Calculations on atomic H adsorbed on Si-terminated tetragonal MoSi2(112) precovered with 9.7 N per nm² (1.24 nm² cell) with r2SCAN+rVV10//rev-vdW-DF2 (remark: the same calculation in rev-vdW-DF2 missed its lab check on clean surfaces; the surface itself rearranges; the layer rearranges into a lower form than its reference; may include a further rebuilding of the surface) yield a formation energy with H2(g) as the reference state of -0.66 eV and a change in E_ads with respect to the pristine surface (positive = less strongly bound) of -0.03 eV.
With rev-vdW-DF2, we obtain for H abstraction from AlH(N(CH3)3)* by the Ru(0001) surface giving Al(N(CH3)3)* + H* (remark: this method missed its lab check) an activation energy from the adsorbed reactant of 0.08 eV.
Calculations on a pair of neutral C and Ag atoms in vacuum (lowest electronic state found, positive if the Ag end is positive) with scalar-relativistic r2SCAN yield a permanent dipole moment (PDM) at R = 1.6 Å of 2.62 D and a permanent dipole moment (PDM) at R = 1.8 Å of 3.23 D.
With r²SCAN, we obtain for the asymmetric 46.8° grain boundary (1 -12 8)/(14 -3 2) (Σ19) in fcc Rh (remark: not checked against measurements) a grain boundary energy of 1.38 J m⁻².
With r²SCAN, we obtain for a Zn atom (bonded to 4 O; 3.61 Å from the defect) at interstitial H (charge -1; as H on metal; nearest metals Zn at 1.7 Å, In at 1.9 Å, Ga at 2.9 Å, In at 3.1 Å and Ga at 3.5 Å) in amorphous InGaZnO4 (cooled at 270 K/ps) (remark: not checked against measurements; a learned potential made the glass; usually not the lowest form at this charge; includes a lasting rearrangement of the glass; without the cell's charged background, about 0.2 eV higher per unit of positive charge; with the core hole its sign may differ) a Zn 1s XPS binding energy shift (initial-state approximation) referenced to the mean of all Zn sites in the defect-free film of 0.69 eV and a Zn 1s binding energy shift in the initial-state approximation, relative to the same atom without the defect of 0.05 eV.
Calculations on the reaction Sc(CH3C(CH2)CH3)Br2* → ScBr2* + CH3C(CH2)CH3* on Al/Sc-terminated Al3Sc(111) with harmonic transition-state theory on RPBE//rev-vdW-DF2 yield a 200 °C forward rate constant, log10(k/s⁻¹) of 1.6, a 300 °C forward rate constant, log10(k/s⁻¹) of 3.4, a 400 °C forward rate constant, log10(k/s⁻¹) of 4.6 and a 300 °C reverse rate constant per site at unit coverages, log10(k/s⁻¹) of 5.7.
With r2SCAN+rVV10, we obtain for the reaction O-H* + Mo(PhEt)2 → O-Mo(PhEt)(PhEt·H)* (Mo(PhEt)2 = bis(ethylbenzene)molybdenum) at a full inhibitor layer of aniline (bound by aniline + OH* → C6H6N* + H2O; 4.5 per nm²) on amorphous Al2O3 with 7.2 OH/nm² (1.11 nm² cell) (remark: not checked against measurements; a structure isn't fully relaxed; a surface atom is drawn up, over an unknown barrier; crowded by its periodic images; from a constrained structure, not a true saddle; one patch of a glass that a learned potential made; the slab has a lower form) a surface reaction barrier starting from the adsorbed state of 9.57 eV.
Calculations on the aqueous conversion of [Cd(H3SiO4)(H2O)5]⁺ (octahedral, singlet, ligand bound by 1 O, protonated at O ×3) to [Cd(H3SiO4)(H2O)6]⁺ (pentagonal bipyramidal, singlet, ligand bound by 1 O, protonated at O ×3) (balanced by liquid water; ligand, in any protonation state: silicate) with r2SCAN-D4/SMD//B3LYP-D4 with no outer waters (remark: not checked against measurements) yield a standard-state Gibbs free energy change (25 °C) of 13.8 kJ/mol.
With PW6B95-D3(BJ)//ωB97X-D3(BJ), we obtain for the oxidative addition RhCl(PF3)2(g) + HI(g) → RhHClI(PF3)2(g) (remark: the same calculation in ωB97M-V missed its lab check on transition metals' reaction enthalpies) a 298 K reaction enthalpy of -91.7 kJ/mol.
With r2SCAN+rVV10, we obtain for calcium- and zirconium-codoped wurtzite Al0.75Sc0.25N, with 8.33% and 8.33% of cation sites occupied, respectively (stress-free, one quasi-random Al28Sc12Zr4Ca4N48 cell, single domain) (remark: this method missed its lab check) a piezoelectric charge coefficient (d33) of 28.1 pm/V, a piezoelectric charge coefficient (d31) of -10.4 pm/V, a piezoelectric charge coefficient (d15) of -3.0 pm/V and a d33,f of a substrate-clamped film along the c axis of 13.85 pm/V.
With r²SCAN, we obtain for Mg on Zn's site next to interstitial Li in wurtzite ZnO (P63mc) (charge +1, atom: Mg with 4 O at 1.96 to 2.00 Å, part of the defect) a QTAIM atomic charge of Mg in the ground state of 1.66 e.
Calculations on polar orthorhombic (Pca21) HfO2 with Si on 3.12% of the cation sites and uncompensated vacancies on 3.12% of the O sites (stress-free, one quasi-random Hf31SiO62 cell, uniform polarization reversal through the tetragonal structure) with GGA-PBEsol (remark: the same calculation in r2SCAN+rVV10 missed its lab check; the tetragonal structure is distorted; real films switch at far lower fields) yield an intrinsic coercive field from the maximum slope of the switching path, forward of 19.3 MV/cm and an intrinsic E_c from the steepest slope of the path (backward) of 15.6 MV/cm.
With ωB97M-V//ωB97X-D3(BJ), we obtain for the reaction Si5H12⁺(g) → Si(SiH3)3(g) + SiH3⁺(g) (remark: not checked against measurements) a ΔE_diss(0 K) of 2.34 eV.
With PW6B95-D3(BJ) on a saddle from the learned potential OrbMol-v2, we obtain for the homogeneous gas reaction in which RhCl(CO)2 and Si2H6 swap ligands to yield RhH(CO)2 and SiH3SiH2Cl (remark: not checked against measurements; DFT didn't confirm this saddle) an electronic energy of the transition state for step 1 of 2 on the singlet pathway relative to the separated reactants of -76.4 kJ/mol.
Calculations on tetragonal (P42/nmc) Hf0.5Zr0.5O2 with Sc on 6.25% of the cation sites and compensating vacancies on 1.56% of the O sites (clamped to the polar phase's (111) plane at -3% biaxial strain, in its own lowest orientation, one quasi-random Hf15Zr15Sc2O63 cell) with GGA-PBEsol (remark: not checked against measurements; the tetragonal cell is distorted, and is tetragonal only on average) yield an ε_∞ (mean) of 5.13.
Calculations on the Σ3 (55-7)/(-1-13)[1-10] asymmetric tilt grain boundary in fcc Ag with RPBE (remark: not checked against measurements; the work of separation may be too high; may not be converged; may depend on the cell's size) yield a work of separation of the interface of 0.98 J m⁻².
With r2SCAN+rVV10, we obtain for initially bare cubic TaN(100), after replacing 2.6 N per nm² by O (0.77 nm² cell) (remark: a rebuilt layer, which a real surface needn't reach; from a provisional projection; r2SCAN+rVV10's magnetism here may be an artefact; the starting surface has a lower form) a mean ICOHP of the intact Ta–N back bonds before modification, for surface Ta bonded to 1 O of the added atoms of -3.91 eV and a ⟨ICOHP⟩ of intact Ta–N backbonds, after modification, surface Ta with 1 added O of -3.81 eV.
With r²SCAN, we obtain for cleavage through a sheet of Bi on Cu sites in the (111) plane of Cu (Fm-3m) (4.52 Bi per nm² or 1 per 4 primitive cells of the plane, neutral cell, cut between atomic planes 2.06 Å apart) (remark: the guests by themselves already part the crystal) a traction at a rigid opening displacement of 2.2 Å of 1.42 GPa.
Calculations on the initial uptake of trimethylaluminium after the inhibitor aniline (100 Pa; a layer with a one-molecule gap in each cell wherever it stays) on clean Ru(0001) vs. amorphous Al2O3 with 7.2 OH/nm² (precursor at 10 Pa) with transition-state theory on rev-vdW-DF2//r2SCAN+rVV10 (no better than guessing on published processes) (remark: this method missed its lab check on sticking probabilities; first steps on ideal surfaces, not a film's selectivity; one patch of a glass that a learned potential made; the slab has a lower form; this approach missed its lab check on selectivity; uptake on Ru(0001) may be too high) yield a log10 of the ratio of the uptake rate on Ru(0001) to that on Al2O3 at 150 °C of 0.0, a log10 of the ratio of the uptake rate on Ru(0001) to that on Al2O3 at 250 °C of 0.0 and a log10 of the ratio of the uptake rate on Ru(0001) to that on Al2O3 at 350 °C of 0.0.
With scalar-relativistic LDA, we obtain for an isolated pair of neutral Br and Nb atoms (lowest electronic state found, relative to the separate atoms) (remark: not checked against measurements) a two-body interaction energy at 0.3 Å separation of 9014.4 eV, a two-body interaction energy at 0.35 Å separation of 6019.7 eV, a two-body interaction energy at 0.4 Å separation of 4186.9 eV, a two-body interaction energy at 0.45 Å separation of 3042.9 eV, a two-body interaction energy at 0.5 Å separation of 2211.3 eV and a two-body interaction energy at 0.6 Å separation of 1176.3 eV.
With r2SCAN-D4//ωB97X-D3(BJ), we obtain for the gas-phase dissociative ionization e⁻ + CrO2Br → CrOBr + O⁺ + 2 e⁻ (remark: not checked against measurements) a thermodynamic threshold (T = 0 K) of 18.82 eV.
Calculations on the aqueous cleavage of the Si-O bond of Si(OH)3-OGe(OH)3 (a cluster model of SiGe's oxide) by H3PO4 (3 further explicit waters, etchant at 1 mol/L, associative path) with PBE0-D3(BJ)/SMD//B3LYP-D4 (remark: this method missed its lab check) yield a Gibbs energy of activation at 25 °C taken as the largest increase from the reactants or any preceding minimum of 57.9 kJ/mol and a log10 of the per-bond transition state theory rate in s⁻¹ at 25 °C in 1 M etchant of 2.6.
Calculations on a polar o-phase (Pca21) ZrO2 (110) film with 8 layers of metal ions and vacuum on both sides (polar axis c, with 3 H2O taken up on each face per 37 Å² cell) with r2SCAN on r2SCAN+rVV10 geometries (remark: not checked against measurements) yield an energy with respect to the bulk monoclinic (P21/c) phase and isolated H2O at 0 K of -56.3 meV per cation and an E(parent bulk) − E(monoclinic P21/c bulk) of 50.0 meV per cation.
With HSE, we obtain for a Na substitutional on Si (Na_Si) in α-trisilicon tetranitride (P31c) (on the 6c site with 4 N neighbours at a mean 1.74 Å) (remark: this charge state isn't settled) a nearest-neighbor Na-N distance (charge state +3) of 2.33 Å, a displacement of Na from the lattice site in charge state +3 of 2.79 Å, a nearest-neighbor Na-N distance (charge state 0) of 2.28 Å, a displacement of Na from the lattice site in charge state 0 of 2.14 Å, a nearest-neighbor Na-N distance (charge state -1) of 2.25 Å and a displacement of Na from the lattice site in charge state -1 of 1.96 Å.
Calculations on copper dialuminide (I4/mcm) (0.2 at.% excess Cu) with r2SCAN + dilute-defect thermodynamics (remark: this method missed its lab check on diffusion in compounds) yield an apparent activation energy for diffusion parallel to c by the Al vacancy mechanism at 300 °C, formation and migration energies combined of 1.56 eV, an apparent activation energy for diffusion parallel to c by the Cu vacancy mechanism at 300 °C, formation and migration energies combined of 2.17 eV, a total effective activation energy Q_c for diffusion parallel to the c axis by the Al antisite/vacancy defect pair at 300 °C, sum of formation and migration terms of 3.54 eV, an effective diffusion activation energy parallel to c at 300 °C, divacancy mechanism, including formation and migration terms of 2.85 eV, a c-axis effective activation energy for diffusion mediated by Al interstitials at 300 °C, E_f + E_m of 2.95 eV and a c-axis effective activation energy for diffusion mediated by Cu interstitials at 300 °C, E_f + E_m of 1.49 eV.
Calculations on a pair of neutral H and Rh atoms in vacuum (lowest electronic state found, head-on collision, by centre-of-mass energy) with scalar-relativistic r2SCAN (remark: not checked against measurements) yield a turning-point distance for a collision energy of 1 eV of 1.074 Å, a turning-point distance for a collision energy of 3 eV of 1.009 Å, a turning-point distance for a collision energy of 10 eV of 0.874 Å, a turning-point distance for a collision energy of 30 eV of 0.704 Å, a turning-point distance for a collision energy of 100 eV of 0.509 Å and a turning-point distance for a collision energy of 300 eV of 0.3435 Å.
With transition-state theory on r2SCAN+rVV10, we obtain for the reaction OH* + AcOH → OAc* + H2O (AcOH = acetic acid) on amorphous SiO2 with 4.1 OH per nm² (1.45 nm² cell, gas at 10 Pa) (remark: this method missed its lab check on sticking probabilities; one patch of a glass that a learned potential made; the slab has a lower form) an activation energy of the reaction from the adsorbed state, from the local Arrhenius slope at 250 °C of 0.99 eV, a log10 of the forward prefactor in s⁻¹ at 250 °C, with the adsorbed state as the initial state of 12.2, a log10 of the first-order rate constant for reaction of the adsorbed species, in s⁻¹, at 250 °C of 2.7, a log10 of the backward rate constant (s⁻¹) at 250 °C of 6.8 and a log10 of the fraction of impinging molecules that react at 250 °C of -5.5.
With r²SCAN, we obtain for aluminium (Fm-3m) (in shear on (110) along [001], other stresses relaxed) (remark: past the first instability in r2SCAN) a strain perpendicular to the slip plane at a shear strain of 21% of 1.1 %, a strain perpendicular to the slip plane at a shear strain of 24.5% of 1.3 %, a strain perpendicular to the slip plane at a shear strain of 28% of 1.4 %, a strain perpendicular to the slip plane at a shear strain of 31.5% of 1.1 % and a strain perpendicular to the slip plane at a shear strain of 35% of 0.5 %.
Calculations on a Sb substitutional on P (Sb_P) in zincblende aluminum monophosphide with HSE yield a nearest-neighbor Sb-Al distance (charge state +1) of 2.58 Å, a displacement of Sb from the lattice site in charge state +1 of 0.07 Å, a nearest-neighbor Sb-Al distance (charge state 0) of 2.55 Å and a displacement of Sb from the lattice site in charge state 0 of 0.00 Å.
With optB88-vdW//rev-vdW-DF2, we obtain for the reaction of adsorbed MoNCl with adsorbed H to produce adsorbed MoN and HCl on the Mo/N-terminated (001) surface of β-Mo2N (remark: the same calculation in rev-vdW-DF2 missed its lab check; probably too high; only an estimate, as no saddle converged) an E_act vs. separately adsorbed reactants of 4.14 eV.
Calculations on a pair of neutral N and Te atoms in vacuum (lowest electronic state found, relative to the separate atoms) with scalar-relativistic CCSD(T) (remark: not checked against measurements) yield a two-body interaction energy at 0.45 Å separation of 1036.2 eV, a two-body interaction energy at 0.5 Å separation of 769.6 eV, a two-body interaction energy at 0.6 Å separation of 437.4 eV, a two-body interaction energy at 0.7 Å separation of 261.0 eV, a two-body interaction energy at 0.8 Å separation of 163.2 eV and a two-body interaction energy at 0.9 Å separation of 105.0 eV.
With transition-state theory on CCSD(T)//PBE0-D3(BJ), we obtain for the gas-phase reaction Sc(vinyl)3 → ScH(vinyl)2 + C2H2 (remark: not checked against measurements; the saddle lies below the separated products) a base-10 logarithm of the high-pressure limiting rate constant (in s⁻¹) at 200 °C of -4.4, a base-10 logarithm of the high-pressure limiting rate constant (in s⁻¹) at 300 °C of -0.6 and a base-10 logarithm of the high-pressure limiting rate constant (in s⁻¹) at 400 °C of 1.6.